Calculations on Al in an interstitial position in alpha-N4Si3 (each chemical potential set to the energy per atom of the pure element) with r2SCAN with HSE06 band edges (remark: a lower state may be missing; the guest may have taken a host atom's site; not checked against measurements) yield a defect formation energy at mid-gap of 3.90 eV and a favored charge state for the Fermi level at the gap center of 1 e.
Calculations on gaseous WCl2Br3⁻ (triplet, anion of: tribromodichlorotungsten) with r2SCAN-D4//ωB97X-D3(BJ) (remark: the singlet is spin-contaminated, so the true gap is probably about twice this) yield a relative electronic energy of the singlet (triplet = 0) of 0.33 eV.
Calculations on interstitial H in a-InGaZnO4 cooled at a rate of 3 K ps⁻¹ (OH species in charge state -1, O–Zn bond length 1.94 Å, O–In bond length 2.41 Å, nonbonded H···O 1.84 Å to the next O) with DFT (r2SCAN) (remark: a learned potential made the glass; this method's wavenumbers just missed their lab check) yield an O-H stretching mode frequency (harmonic) of 3604 cm-1, a d_O-H of 0.971 angstrom and a Bader net charge on hydrogen of 0.56 e.
Calculations on polar orthorhombic (Pca21) Hf0.5Zr0.5O2 with Sc on 6.25% of the cation sites and compensating vacancies on 1.56% of the O sites ((001) film with ε_xx = ε_yy = +3% in the film plane, one Hf15Zr15Sc2O63 SQS supercell, homogeneous reversal via space group Pbcm, O atoms traversing the cation planes) with HSE06 on r2SCAN+rVV10 geometries yield a calculated electronic band gap (at the transition state) of 4.62 eV.
Calculations on an F atom (in F3Si; bonded to Si; one of 2 alike) of reacted SiF4 (split into F3Si (on O and Zr) and F (on Zr)) on bare monoclinic ZrO2(-111) (coverage 0.75 per nm²) with PBEsol ΔSCF on r2SCAN+rVV10 geometries (remark: not checked against measurements; other products may be lower) yield a F 1s binding energy shift relative to F bonded to Si in gas-phase SiF4 of -2.04 eV.
With hybrid DFT (HSE06), we obtain for Al on Si's site next to Ga on Si's site in diamond cubic Si in Fd-3m (in its lowest form at each charge) an ε(0/-1) − E_VBM at ΔV/V = -1.5% (hydrostatic) of 0.480 eV, an ε(0/-1) − E_VBM at ΔV/V = +1.5% (hydrostatic) of 0.513 eV, a thermodynamic transition level 0/-1 above the valence band edge for -2% biaxial strain on (001), in the most stable defect orientation of 0.415 eV, a thermodynamic transition level 0/-1 above the valence band edge for +2% biaxial strain on (001), in the most stable defect orientation of 0.377 eV, a thermodynamic transition level (0/-1) relative to the valence band maximum, uniaxial stress along [110] giving -1% strain, energetically preferred orientation of 0.441 eV and a thermodynamic transition level (0/-1) relative to the valence band maximum, uniaxial stress along [110] giving +1% strain, energetically preferred orientation of 0.478 eV.
With transition-state theory on r2SCAN+rVV10, we obtain for the reaction Si-C + H2 → Si-H + H-C of one molecule with one Si-C bond in amorphous silicon oxycarbide with 9% C and no H (modelled as Si42C10O64) (at one 1.98 Å bond picked for a low transition state and for a low product, with the attacked Si bonded to 3 O and 1 C, and the leaving C to 4 Si at angles of 108°, 108° and 120° to the bond) (remark: not checked against measurements; the glass is a bond-switching model; other bonds change too; may be several orders of magnitude too high; no tunnelling or back reaction) a base-10 logarithm of the unimolecular rate constant in s⁻¹ for reaction of the pre-reactive complex at 25 °C of -22.6 and a log₁₀ k_eff (effective rate per bond in s⁻¹, equilibrium with 1 bar gas, 25 °C) of -24.7.
Calculations on CH2CCHCCH adsorbed on Mo(110) with rev-vdW-DF2 yield a vibrational zero-point energy change accompanying adsorption of -0.02 eV, a q_ads (Bader) of -1.96 e, a Δφ on adsorption at 1.12 nm² per adsorbate of -0.49 eV and a largest harmonic frequency of the adsorbed species of 3011 cm-1.
Calculations on the reaction O-H* + Hf(MeCp)2Me(OMe) → O-Hf(MeCp)2(OMe)* + CH4 (Hf(MeCp)2Me(OMe) = methoxo(methyl)bis(methylcyclopentadienyl)hafnium) on a-SiO2 with an OH site density of 4.1 sites/nm² (A = 1.45 nm², P = 10 Pa) with transition-state theory on optB88-vdW//r2SCAN+rVV10 (remark: r2SCAN+rVV10 missed its lab check on sticking probabilities; a lower path may exist; one patch of a glass that a learned potential made; the reference surface relaxed to a lower form; the slab has a lower form; with estimated vibrations) yield an Arrhenius activation energy of the reaction from the adsorbed state at 250 °C of 0.71 eV, a log10 of the rate constant from the adsorbed state in s⁻¹ at 250 °C of 5.5, a log10(k_−1/s⁻¹) for the reverse step at 250 °C of -5.6 and a lg of the reactive collision probability at the surface at 250 °C of 0.0.
With transition-state theory on r2SCAN+rVV10, we obtain for the reaction Si (adatom) + In (top layer) → Si (top layer) + In (adatom) (an adatom's exchange into the top layer) on clean InN(10-10) (1.61 nm² cell) (remark: not checked against measurements; a carrier lies partly on the slab's underside; its electronic state is in doubt) a log10 of the rate constant in s⁻¹ from an intermediate at 400 °C of 5.6, a log10 of the rate constant in s⁻¹ from an intermediate at 550 °C of 6.9 and a log10 of the rate constant in s⁻¹ from an intermediate at 700 °C of 7.7.
Calculations on the aqueous cleavage of the Si-Si bond of SiH2(OH)-SiH2BH3⁻ (a cluster model of boron-doped silicon) by HF2⁻ (3 additional explicit water molecules, 1 M etchant, associative mechanism) with DLPNO-CCSD(T)/CBS//B3LYP-D4 plus ωB97M-V/SMD solvation (remark: this method missed its lab check; no saddle was found, so a constrained structure stands in for it; continuum solvation is poor at so high a charge) yield a relative Gibbs energy of TS1 (Si-F formation, 25 °C, separated reactants taken as zero) of 54.2 kJ mol⁻¹.
Calculations on the intrinsic stacking fault on (111) in ZnTe in F-43m (repeated every 49 Å) with TASK on r2SCAN geometries (remark: not checked against measurements; a shift away from the gap comes only from the repetition) yield a calculated bandgap narrowing of -0.001 eV, a VBM shift relative to the perfect crystal of 0.007 eV and an E_CBM − E_CBM(perfect crystal) of 0.008 eV.
With HSE06-D3//r2SCAN+rVV10, we obtain for hydroxylated monoclinic HfO2(-111) (2.3 terminal OH and 2.3 bridging OH per nm²) with adsorbed NO (adsorbed as the whole molecule, 0.76 per square nanometre) (remark: not checked against measurements) an adsorption energy, defined as E(adsorbate/surface) − E(surface) − E(free adsorbate) of -0.44 eV.
With PBE0-D3(BJ), we obtain for the gas-phase reaction GePhCl3 → GeCl3 + Ph (remark: not checked against measurements) a BDE_298 of 351.3 kJ mol⁻¹ and a ΔS(298 K, 1 bar) for the reaction of 182 J/(mol K).
With r2SCAN ΔSCF on r2SCAN+rVV10 geometries, we obtain for a Cl atom (in HCl, which has no bond to the surface; bonded to H; accepting an H bond from O, donating an H bond to O) of reacted PCl3 (split into Cl2P (on O) and HCl (with H from the slab, with no bond to the surface)) on hydroxylated α-Al2O3(0001), with 15.3 bridging OH per nm² (coverage 0.73 per nm²) (remark: not checked against measurements; other products may be lower) a Cl 2p3/2 binding energy shift relative to Cl bonded to P in gas-phase PCl3 of -3.46 eV, an initial-state part of BE(Cl 2p3/2) − BE(2p3/2 of P-bonded Cl in PCl3 gas) of -3.05 eV and a final-state contribution to the Cl 2p3/2 core-level shift relative to Cl bonded to P in gas-phase PCl3 of -0.41 eV.
With DFT (r2SCAN), we obtain for Ir(111) under a methylated silica monolayer that faces it with 2 methyl groups and 2 hydroxyl groups per Si8O12 cell (a model of a low-k dielectric) (remark: not checked against measurements; an idealized interface) a W_ad of 0.072 J m⁻².
Calculations on an O atom (bonded to 2 Ga and 1 Zn at 1.88 to 2.03 Å) in amorphous Ga-Zn oxide (Ga:Zn = 1:2) (defect-free, quenched sample 2) with DFT (r2SCAN) (remark: such values missed their lab check; a learned potential made the glass) yield a C_Q(¹⁷O) of 5.77 MHz and a quadrupolar asymmetry of 0.48.
Calculations on CH3CH2CH3* on Si-terminated PtSi(011) (setting with b < a < c) with RPBE//rev-vdW-DF2 (remark: the same calculation in rev-vdW-DF2 missed its lab check) yield an energy of adsorption (negative = exothermic) of 0.19 eV and a ΔE_form (ref. CH4(g) and H2(g)) of 1.79 eV.
With RPBE//r2SCAN+rVV10, we obtain for the removal of one surface atom as NO(g) on initially bare TiN(100) with 8.4 × 10¹⁴ N cm⁻² replaced by O (0.71 nm² surface cell) (remark: not checked against measurements; an upper bound) a removal energy of the most easily removed site found, with surface species providing any ligands of 7.89 eV.
Calculations on HF2⁻-induced splitting of Ge(SiH3)2F-SiH3 (SiGe model cluster) at its Ge–Si bond under aqueous conditions (direct mechanism with no adduct intermediate, 3 additional explicit waters, etchant concentration 1 mol/L) with ωB97M-V/SMD//B3LYP-D4 (remark: this method missed its lab check) yield a reactant-complex free energy at 25 °C, referenced to the free reactants of 16.3 kJ mol⁻¹, a Gibbs energy of the transition state relative to the separated reactants (Ge-F forms, Si-F forms, Ge-Si breaks and H transfer, 25 °C) of 143.3 kJ/mol and a Gibbs energy ΔG of the post-reactive complex relative to the reactants at infinite separation (25 °C) of -16.2 kJ mol⁻¹.
With TASK on r2SCAN+rVV10 geometries, we obtain for 2H-MoS2 (P63/mmc) with Br on 6.25% of the S sites (2.3×10²¹ cm⁻³) (bulk layered crystal, periodic array of neutral dopants, at the undoped r2SCAN+rVV10 lattice, no spin-orbit coupling) (remark: not checked against measurements; its carriers are neither clearly free nor bound) a calculated centre of gravity of the majority-spin impurity band in the band gap above the top of the valence band of 1.02 eV, a calculated offset from the valence band maximum to the bottom of the majority-spin in-gap dopant band of 0.62 eV, a calculated top of the majority-spin in-gap impurity band relative to the VBM of 1.47 eV, an electron filling of the in-gap majority-spin dopant band of 72 %, a Br contribution to the majority-spin impurity band in the band gap of 10 % and a contribution of the atoms neighboring Br to the majority-spin in-gap impurity band of 74 %.
Calculations on SO2 adsorbed on bare RuAl(110) (coverage 1.00 per nm², intact) with rev-vdW-DF2 (remark: the same calculation in r2SCAN+rVV10 missed its lab check) yield an adsorption energy, defined as E(adsorbate/surface) − E(surface) − E(free adsorbate) of -2.27 eV.
With RPBE on rescaled r2SCAN geometries, we obtain for H diffusing interstitially in tantalum nitride TaN in P-62m, hexagonal (remark: not checked against measurements) a migration barrier for 3D diffusion without ZPE correction of 2.83 eV and an activation energy for three-dimensional migration including r2SCAN zero-point energy of 2.88 eV.
Calculations on InP (F-43m) at a substitutional Si doping level of 7.3×10²⁰ cm⁻³ (In-site dopant fraction x = 3.7%) (periodically arranged neutral impurities, cell dimensions from r2SCAN+rVV10 for the undoped crystal, no spin-orbit interaction) with HSE06 on r2SCAN geometries (remark: not checked against measurements) yield a VBM shift upon doping, with host-core alignment of -0.060 eV, a fraction of spectral weight preserved at the valence band edge of 96 %, a VBM weight on Si of 0.3 %, a change in CBM energy due to doping, with the host atom cores as reference of -0.261 eV, a retained spectral weight at the conduction band minimum (CBM) of 80 % and a projection of the CBM state onto Si of 5.8 %.
Calculations on a C atom (in CO; bonded to O, and to 3 W of the surface) of reacted tricarbonyl(2,3-dimethylbutadiene)ruthenium (split into C8H10O2Ru (on W) and CO (on W)) on bare W(110) (coverage 0.88 per nm²) with r2SCAN+rVV10 (remark: other products may be lower) yield a d(C–O) of 1.18 angstrom, a minimum adsorbate–substrate bond length d(C–W) of 2.01 angstrom, a maximum C–W bond distance to the substrate of 2.58 angstrom and a height above the topmost non-hydrogen atom of the adsorbate-free surface of 1.7 angstrom.
Calculations on a Si dangling bond (backed by two O and one Si) with added Cl near the interface of SiO2 on Si(110) (1.4 Å into the amorphous SiO2 from interface 1) with hybrid DFT (HSE06) (remark: one site in one model; shallow levels aren't counted; a lower structure may be missing) yield a charge state stable for all Fermi levels in the Si band gap of 0.00 e.
With r2SCAN + Landauer transport, we obtain for asymmetric CSL boundary of fcc Rh with an C interstitial, Σ75, 52.2°, (3 -4 0)/(2 -11 10) (rank 73 among 141 sites, lowest MLIP energy first, solute density 0.92 nm⁻²) (remark: this method missed its lab check on pure metals' clean boundaries) a RA_doped − RA_clean of 0.013 fΩ m², an area-specific resistance of 0.427 fΩ m², a mean electron reflectance with the (3 -4 0) grain as the incident side of 50.1 %, a mean electron reflectance with the (2 -11 10) grain as the incident side of 49.6 % and an area-normalized Landauer conductance of 1.167 ×10¹⁵ S/m².
Calculations on substitutional Cl at an inner N site in a freestanding MoSi2N4 monolayer with r2SCAN+rVV10 (remark: not checked against measurements) yield a formation energy when neutral (from Cl2 gas and N2 gas) of 3.89 eV.
With PBEsol on HSE06 geometries, we obtain for an O vacancy (charge 0; 0.3 Å into the amorphous Al2O3 from the interface; nearest its centre are Al at 1.6 Å, Zr at 1.9 Å and Zr at 2.1 Å) in a stack of all-amorphous ZrO2-on-Al2O3 stack (remark: atoms' shifts narrowly missed their lab check; one small model of the interface) an O 1s ΔBE due to the defect (initial state, single atom, r = 3.4 Å from the defect centre) of -0.08 eV, an O 1s ΔBE due to the defect (initial state, single atom, r = 3.5 Å from the defect centre) of -0.05 eV, a Zr 3d ΔBE due to the defect (initial state, single atom, r = 3.6 Å from the defect centre) of -0.02 eV and an Al 2p ΔBE due to the defect (initial state, single atom, r = 3.6 Å from the defect centre) of 0.09 eV.
Calculations on CaZrO3 perovskite ((001) film at +3% biaxial strain, space group Cc, pseudocubic axes a ≤ b, single domain at 0 K and fixed strain) with r2SCAN+rVV10 with PBEsol's Born charges and ε∞ (remark: not checked against measurements) yield an effective dielectric constant perpendicular to the film plane over a ±1 MV/cm field range of 21.0, an electric-field-induced polarisation at 1 MV/cm along the stiffer of the two film-normal directions of 1.76 μC/cm2 and a stored energy density at an out-of-plane field of 1 MV/cm in the stiffer direction of 0.88 J/cm³.
With r2SCAN-D4//ωB97X-D3(BJ), we obtain for the gas-phase ion-pair formation e⁻ + TiEtCl3 → TiCl3⁻ + C2H5⁺ + e⁻ (remark: not checked against measurements) a reaction threshold energy from thermochemistry at 0 K of 8.61 eV.
With PBEsol on r2SCAN geometries, we obtain for Pd on Ta's site in amorphous TaN (mean over sites) (remark: not checked against measurements; a learned potential made the glass; some hops differ from the host atom's; only 2 sites gave a value; sites were chosen for an easy hop of the host's atom) a solute–vacancy binding energy for an adjacent Ta vacancy (positive = attraction) of 0.10 eV.